First-principles data

pristine (100) surface of TiN, reaction Co(CO)3(NO) → Co(CO)3* + NO* at a full inhibitor layer of butanethiol (bound by BuSH → C4H9S* + ½ H2; 5.6 per nm²), 1.78 nm² cell | r²SCAN+rVV10 (remark: other bonds change too; the inhibitors move aside, over an unknown barrier; the reference layer relaxed to a lower form) | Bader charge on the reacting Ti atom in the transition state 1.96 e | Bader charge on the reacting Co atom in the transition state 0.73 e | Bader charge on the reacting N atom in the transition state -0.57 e